Computed values

r²SCAN run on Ga4MgNi (space group Cmcm, #63) finished: cell volume per atom = 16.0 Å3/atom
r²SCAN+rVV10 run on Ag2Br4Rb (space group P42/mmc, #131) finished: Ag 4d partial density of states at the Fermi level per eV per Ag atom = 0.73, Br 4p partial density of states at the Fermi level per eV per Br atom = 0.85
r²SCAN run on Ir3La2Si5 (space group Ibam, #72) finished: La 5d partial density of states at the Fermi level per eV per La atom = 0.41, La 4f partial density of states at the Fermi level per eV per La atom = 0.073, Ir 5d partial density of states at the Fermi level per eV per Ir atom = 0.33, Si 3p partial density of states at the Fermi level per eV per Si atom = 0.24
r²SCAN run on Al3C3Mn4Ti2 (space group C2/c, #15) finished: Ti-site Vzz = -0.43 ×10²¹ V/m², EFG asymmetry (Ti) = 0.70, unsigned quadrupole coupling constant (QCC) of Ti = 2.57 MHz, Ti NQR frequency ν_NQR (highest line) = 0.522 MHz
r²SCAN+rVV10 run on KLaTe2 (space group R-3m, #166) finished: shear elastic modulus = 17.2 GPa, Young's modulus E = 43.0 GPa, lateral contraction ratio ν = 0.25, theoretical density = 4.69 g/cc, bulk modulus under hydrostatic loading = 28.3 GPa, universal elastic anisotropy index = 1.0
r²SCAN+rVV10 run on H4S3Sr (space group Pmc21, #26) finished: H 1s orbital occupancy per atom = 0.6, centroid of the occupied H 1s PDOS (E_VBM = 0) = -5.22 eV, S 3p orbital occupancy per atom = 4.8, centroid of the occupied S 3p PDOS (E_VBM = 0) = -1.90 eV
r²SCAN run on SbScY (space group P4/nmm, #129) finished: Js = 0.052 T, DOS spin polarization at EF = 24 %
r²SCAN run on SnTi4Zn (space group C2/m, #12) finished: cell volume per atom = 17.2 Å3/atom
r²SCAN run on AgHfTa (space group P4/nmm, #129) finished: ΔHf = -0.05 eV atom⁻¹
r²SCAN run on Cu8Sc (space group I4/mmm, #139) finished: ħω_p (intraband, unscreened) = 5.23 eV, minimum Drude plasma frequency over polarization directions = 4.76 eV, first (lowest) plasmon energy = 11.59 eV, Q_LSP (−ε′/ε″) at 633 nm = 0.89, total solar absorptance of an opaque surface = 31 %, T_lum (film thickness 10 nm) = 38 %
r²SCAN+U run on Ba2Fe4O11Sr2 (space group Cmmm, #65) finished: average Bader charge of Ba = 1.57 e, average Bader charge of Sr = 1.62 e, average Bader charge of Fe = 1.87 e, average Bader charge of O = -1.26 e
r²SCAN+rVV10 run on AgFeSb6 (space group C2/m, #12) finished: shortest Fe–Sb distance = 2.51 Å, shortest Ag–Sb distance = 2.72 Å
r²SCAN run on Sc3Mg3In2 (space group Pmmm) finished: mean atoms-in-molecules (AIM) basin volume for Sc = 15.6 Å³, mean atoms-in-molecules (AIM) basin volume for Mg = 14.5 Å³, mean atoms-in-molecules (AIM) basin volume for In = 43.9 Å³
r²SCAN run on Au5Sc6 (space group Immm, #71) finished: imaginary part of the dielectric constant due to interband transitions at 3 eV = 7.9, imaginary part of the dielectric constant due to interband transitions at 5 eV = 6.4
r²SCAN run on Al6AuGe4La2 (space group R-3m, #166) finished: shortest Al–Ge distance = 2.55 Å, shortest Au–Al distance = 2.58 Å, shortest La–Ge distance = 3.10 Å
r²SCAN run on AgIn3 (space group R-3m, #166) finished: ħω_p (intraband, unscreened) = 8.08 eV, minimum Drude plasma frequency over polarization directions = 6.28 eV, first (lowest) plasmon energy = 10.44 eV, Q_LSP (−ε′/ε″) at 633 nm = 1.1, total solar absorptance of an opaque surface = 15 %, T_lum (film thickness 10 nm) = 13 %
r²SCAN run on Co4Pt5 (space group I4/mmm, #139) finished: C11 = 354 GPa, C12 = 128 GPa, C13 = 193 GPa, C33 = 274 GPa, C44 = 127 GPa, C66 = 70.6 GPa
r²SCAN run on Al2Au8La (space group P-1, #2) finished: shortest Au–Al distance = 2.56 Å, shortest La–Au distance = 3.15 Å
r²SCAN run on AgF12K4Mg3 (space group Im-3m, #229) finished: Js = 0.043 T
r²SCAN run on CuSr (space group Pnma, #62) finished: resistivity–mean free path product along the worst axis = 26.5 ×10⁻¹⁶ Ω m²
r²SCAN run on Ga2Ir2PdZnZr3 (space group Amm2, #38) finished: absorptive part ε2 of the interband dielectric function averaged from 800 to 2500 nm = 33
r²SCAN run on AlC2SbTi4 (space group P-6m2, #187) finished: shortest Ti–C distance = 2.13 Å, shortest Ti–Al distance = 2.89 Å, shortest Ti–Sb distance = 2.90 Å
r²SCAN run on F4In2Y (space group I4/mmm, #139) finished: average Bader charge of Y = 2.42 e, average Bader charge of In = 0.41 e, average Bader charge of F = -0.81 e
r²SCAN run on MgAg12Zn6 (space group R-3) finished: Ag 4d partial density of states at the Fermi level per eV per Ag atom = 0.036, Zn 3d partial density of states at the Fermi level per eV per Zn atom = 0.005
r²SCAN+rVV10 run on TlSmS2 (space group R-3m) finished: me* = 0.86 m0
r²SCAN shifted to the HSE06 gap run on BiO14Ru4Y3 (space group R-3m, #166) finished: n∞ = 2.88, high-frequency dielectric constant ε∞ = 8.29, refractive index n (λ = 589 nm) = 2.63, long-wavelength refractive-index anisotropy = 0.309, Δn(589 nm) = 0.078, threshold energy for direct absorption of 1 per micrometer = 1.66 eV
r²SCAN run on B2CoTa2 (space group P4/mbm, #127) finished: density of states at the Fermi level = 0.31 per eV per atom
r²SCAN+rVV10 run on CsRb2PbBr5 (space group Immm) finished: Cs 5p orbital occupancy per atom = 6.0, centroid of the occupied Cs 5p PDOS (E_VBM = 0) = -8.00 eV, Rb 4p orbital occupancy per atom = 6.0, centroid of the occupied Rb 4p PDOS (E_VBM = 0) = -10.19 eV, Pb 6s orbital occupancy per atom = 2.0, centroid of the occupied Pb 6s PDOS (E_VBM = 0) = -6.52 eV
r²SCAN+rVV10 run on CaNb2F12 (space group C2) finished: band gap pressure coefficient = -63.4 meV/GPa, computed band gap volume deformation potential = 1.12 eV, computed aV (lowest direct gap) = 1.05 eV, bulk modulus under hydrostatic loading = 17.7 GPa
r²SCAN run on AlC3Ta4 MAX phase finished: resistivity–mean free path product along the worst axis = 48.8 ×10⁻¹⁶ Ω m²
r²SCAN+rVV10 run on AgEuTe3Y (space group Cmcm, #63) finished: conduction-band density-of-states effective mass = 0.77 m0, effective DOS Nc (T = 300 K) = 1.7e+19 per cm³, splitting between the lowest CB and the next like-spin CB = 0.11 eV, exchange splitting between the conduction band minima of the two spin channels = 0.06 eV, effective mass of holes = 34 m0, density of states effective mass of holes = 14 m0
r²SCAN+rVV10 run on ClNRa2 (space group R-3m, #166) finished: computed smallest valence-to-conduction band separation at the same k-point = 1.12 eV, computed electronic band gap Eg with SOC included = 1.05 eV